Computed values

Mo3Cr (Pm-3n), neutral Cr vacancy, 32-atom cell by r2SCAN+SOC → electronic DOS in a window of about ±0.4 eV centered on the Fermi energy 0.744 states/eV per atom